Calculations on RbKCuBr4 [I-4m2] with HSE06 yield a highest spin magnetic moment among all atomic sites of 0.546 μ_B. With LAK, we obtain for BaPtSn [P-6m2] a calculated bandgap of 0.00 eV. Calculations on intermetallic WFe [Cmmm] (uniaxially strained by +2% along [001], zero transverse strain) with revPBE yield a calculated bandgap of 0.00 eV. Calculations on Mo2SiGe3 [Pm] (at 5 GPa) with r2SCAN yield a distance from Ge to its farthest first-shell neighbor of 3.049 Å and a volume change of -2.597 %. With r2SCAN+D3(BJ), we obtain for intermetallic CaGa$_{5}$ [F$\bar{4}$3m] a DOS at the Fermi level of 0.569 states/eV per atom. Experiment gives HfSi (Pnma) a formation enthalpy of -142.26 kJ/mol. With MS2, we obtain for FeB-type HfSi [Pnma] (remark: doubtful: it includes the strain energy of another functional's geometry) a formation energy from the elements of -0.74 eV/atom. With LDA, we obtain for MgGeO$_{2}$ [Cmc2$_{1}$] (remark: doubtful: it includes the strain energy of another functional's geometry) a formation energy from the elements of -2.04 eV/atom. Calculations on CoAgP4 [P21/c] with SCAN (remark: doubtful: it includes the strain energy of another functional's geometry) yield a formation energy from the elements of -0.10 eV/atom. Calculations on Pb$_{3}$HgSe$_{4}$ (lead mercury selenide) [R3m] with PET-OMAD-S (machine-learned potential) yield a formation energy from the elements of -0.27 eV/atom. With r2SCAN, we obtain for LaSnAlTiO6 [F-43m] (remark: doubtful) an orientationally averaged effective hole mass (harmonic average) of 0.864 m0. Calculations on MoSeTe [R3m] with r2SCAN+rVV10 yield a lowest zone-center optical phonon frequency (negative if imaginary) of 139.5 cm^-1. Calculations on Ca3PbF8 [P4/mmm] (+5.4% shear strain between [110] and [001]) with HSE06@PBE yield a calculated bandgap of 6.05 eV. Calculations on a 2D sheet of VS$_{2}$ (vanadium disulfide) (uniaxial ε = -0.75% along the shortest lattice translation) with PBEsol yield a calculated bandgap of 0.00 eV. With PET-OMAD-S (machine-learned potential), we obtain for YGaN$_{2}$ (yttrium gallium nitride) [P$\bar{4}$m2] a cell volume per atom of 14.4 A^3/atom. Calculations on Y$_{2}$Sc$_{2}$InN$_{5}$ (yttrium scandium indium nitride) [R3m] with PET-OMat-S (machine-learned potential) yield a lowest zone-center optical phonon frequency (negative if imaginary) of 81.85 cm^-1. Calculations on Hf6WGa2 [P-62m] with PET-OMat-S (machine-learned potential) yield a formation energy from the elements of -0.19 eV/atom. Calculations on zinc-blende InSb [F-43m] (+2% uniaxial strain along [110]) with PBE+D3 yield a strain energy E$_{s}$ of 2.296 meV per atom and a uniaxial stress (tension positive) of 1.036 GPa. With LAK, we obtain for ordered Hf$_{0.5}$Zr$_{0.5}$O$_{2}$ [Cmmm] a calculated bandgap of 4.14 eV. With r2SCAN+D4, we obtain for LiBiO$_{3}$ (lithium bismuthate) [R$\bar{3}$] an orientationally averaged effective hole mass (harmonic average) of 2.585 m0. Calculations on CoPt$_{4}$Ni$_{3}$Si$_{8}$ (cobalt platinum nickel silicide) [Pm] (+0.8% uniaxial deformation along [001]) with PET-OMat-S (machine-learned potential) yield a cell volume per atom of 13.7 A^3/atom. With PBE+D3(BJ), we obtain for intermetallic AgRu$_{3}$ [Pm$\bar{3}$m] a cell volume per atom of 14.3 A^3/atom. Calculations on Na4Mg2SeS3 [Fmm2] (+3% uniaxial strain along [010]) with PET-OMat-S (machine-learned potential) yield a strain energy E$_{s}$ of 2.764 meV per atom and a uniaxial stress (tension positive) of 1.155 GPa. Calculations on Ti$_{4}$CoNi$_{3}$Si$_{4}$ (titanium cobalt nickel silicide) [Pm] with PBEsol yield a formation energy from the elements of -0.91 eV/atom. With SevenNet-0 (machine-learned potential), we obtain for MgZn$_{5}$O$_{6}$ (magnesium zinc oxide) [R3] (remark: without LO-TO splitting) a maximum zone-center phonon frequency (no LO-TO splitting) of 520 cm^-1.